First-principles data

bare (0001) face of ruthenium, tricarbonyl(trimethylenemethane)ruthenium adsorbed on a full inhibitor layer of methanethiol (bound by MeSH → CH3S* + ½ H2; 6.3 per nm²), less one molecule per cell,, 1.57 nm² supercell; transition-state theory on r2SCAN+rVV10 (remark: not checked against measurements; with estimated vibrations); Arrhenius activation energy of molecular desorption (250 °C) 0.51 eV; log10 of the prefactor of molecular desorption in s⁻¹ (250 °C) 17.6; log10 of the rate constant of molecular desorption in s⁻¹ (150 °C) 11.5; log10 of the rate constant of molecular desorption in s⁻¹ (250 °C) 12.7
OH-terminated amorphous SiO2 (4.1 OH nm⁻²), trimethylaluminium adsorbed on a full inhibitor layer of bis(dimethylamino)dimethylsilane (bound by SiMe2(NMe2)2 + H* → SiC4H12N* + C2H7N; 2.1 per nm²), less one molecule per cell,, 1.45 nm² supercell; transition-state theory on optB88-vdW//r2SCAN+rVV10 (remark: not checked against measurements; one patch of a glass that a learned potential made; the reference layer relaxed to a lower form; the slab has a lower form; with estimated vibrations); Arrhenius activation energy of molecular desorption (250 °C) 1.12 eV; log10 of the rate constant of molecular desorption in s⁻¹ (150 °C) 4.3; log10 of the rate constant of molecular desorption in s⁻¹ (250 °C) 6.9; log10 of the rate constant of molecular desorption in s⁻¹ (350 °C) 8.6
bare (110) face of molybdenum, MoO2Br2 adsorbed on a full inhibitor layer of acetylacetone (enol) (bound by Hacac → C5H7O2* + ½ H2; 3.3 per nm²), less one molecule per cell,, 1.54 nm² supercell; transition-state theory on rev-vdW-DF2//r2SCAN+rVV10 (remark: not checked against measurements; with estimated vibrations); Arrhenius activation energy of molecular desorption (400 °C) 3.92 eV; log10 of the rate constant of molecular desorption in s⁻¹ (250 °C) -19.6; log10 of the rate constant of molecular desorption in s⁻¹ (400 °C) -11.2; log10 of the rate constant of molecular desorption in s⁻¹ (550 °C) -5.8
TiN(111) covered by a complete O layer continuing the N sublattice, with H on one third of the O atoms, bis(cyclopentadienyl)ruthenium adsorbed, 0.93 nm² supercell; transition-state theory on optB88-vdW//r2SCAN+rVV10 (remark: not checked against measurements); Arrhenius activation energy of molecular desorption (250 °C) 0.90 eV; log10 of the rate constant of molecular desorption in s⁻¹ (150 °C) 5.9; log10 of the rate constant of molecular desorption in s⁻¹ (250 °C) 8.0; log10 of the rate constant of molecular desorption in s⁻¹ (350 °C) 9.3; log10 of the rate constant of molecular desorption in s⁻¹ (450 °C) 10.3
OH-terminated amorphous HfO2 (6.7 OH nm⁻²), tetrakis(ethylmethylamido)hafnium adsorbed on a full inhibitor layer of butanethiol (bound by BuSH + OH* → C4H9S* + H2O; 3.3 per nm²), less one molecule per cell,, 1.19 nm² supercell; transition-state theory on rev-vdW-DF2//r2SCAN+rVV10 (remark: not checked against measurements; one patch of a glass that a learned potential made; with estimated vibrations); Arrhenius activation energy of molecular desorption (250 °C) 0.91 eV; log10 of the rate constant of molecular desorption in s⁻¹ (150 °C) 9.6; log10 of the rate constant of molecular desorption in s⁻¹ (250 °C) 11.7; log10 of the rate constant of molecular desorption in s⁻¹ (350 °C) 13.1
OH-terminated amorphous Al2O3 (7.2 OH nm⁻²), butyl(dimethylamino)dimethylsilane adsorbed, 2.22 nm² supercell; transition-state theory on optB88-vdW//r2SCAN+rVV10 (remark: not checked against measurements; one patch of a glass that a learned potential made; the slab has a lower form); Arrhenius activation energy of molecular desorption (250 °C) 1.43 eV; log10 of the rate constant of molecular desorption in s⁻¹ (150 °C) 3.9; log10 of the rate constant of molecular desorption in s⁻¹ (250 °C) 7.2; log10 of the rate constant of molecular desorption in s⁻¹ (350 °C) 9.4; log10 of the rate constant of molecular desorption in s⁻¹ (450 °C) 11.0
bare (110) face of tungsten, MoOF4 adsorbed on a full inhibitor layer of bis(dimethylamino)dimethylsilane (bound by SiMe2(NMe2)2 → SiC4H12N* + C2H6N*; 1.3 per nm²), less one molecule per cell,, 1.48 nm² supercell; transition-state theory on rev-vdW-DF2//r2SCAN+rVV10 (remark: not checked against measurements; with estimated vibrations); Arrhenius activation energy of molecular desorption (400 °C) 3.93 eV; log10 of the rate constant of molecular desorption in s⁻¹ (250 °C) -19.4; log10 of the rate constant of molecular desorption in s⁻¹ (400 °C) -10.9; log10 of the rate constant of molecular desorption in s⁻¹ (550 °C) -5.6
amorphous Si3N4 with 4.3 NH2 and 4.3 NH per nm², dicarbonyl(cyclopentadienyl)(ethyl)ruthenium adsorbed on a full inhibitor layer of acetic acid (bound by AcOH + NH2* → C2H3O2* + NH3; 4.3 per nm²), 1.16 nm² cell; transition-state theory on optB88-vdW//r2SCAN+rVV10 (remark: not checked against measurements; one patch of a glass that a learned potential made; the slab has a lower form; with estimated vibrations); Arrhenius activation energy of molecular desorption (250 °C) 0.92 eV; log10 of the rate constant of molecular desorption in s⁻¹ (150 °C) 6.9; log10 of the rate constant of molecular desorption in s⁻¹ (250 °C) 9.1; log10 of the rate constant of molecular desorption in s⁻¹ (350 °C) 10.5
a-WO3 with 4.1 OH/nm² (W native oxide model), MoCl5 adsorbed on a full inhibitor layer of bis(dimethylamino)dimethylsilane (bound by SiMe2(NMe2)2 + 2 H* → SiC4H13N* + C2H7N; 2.0 per nm²), 1.46 nm² supercell; transition-state theory on optB88-vdW//r2SCAN+rVV10 (remark: not checked against measurements; one patch of a glass that a learned potential made; other bonds change too; with estimated vibrations); Arrhenius activation energy of molecular desorption (400 °C) 0.70 eV; log10 of the rate constant of molecular desorption in s⁻¹ (250 °C) 9.8; log10 of the rate constant of molecular desorption in s⁻¹ (400 °C) 11.3; log10 of the rate constant of molecular desorption in s⁻¹ (550 °C) 12.2
bare Cu(111), tricarbonyl(trimethylenemethane)ruthenium adsorbed on a full inhibitor layer of methanesulfonic acid (bound by MeSO3H → CH3SO3* + ½ H2; 5.4 per nm²), less one molecule per cell,, 1.48 nm² cell; transition-state theory on r2SCAN+rVV10 (remark: not checked against measurements; the reference layer relaxed to a lower form; with estimated vibrations); Arrhenius activation energy of molecular desorption (250 °C) 0.52 eV; log10 of the prefactor of molecular desorption in s⁻¹ (250 °C) 17.6; log10 of the rate constant of molecular desorption in s⁻¹ (150 °C) 11.4; log10 of the rate constant of molecular desorption in s⁻¹ (250 °C) 12.6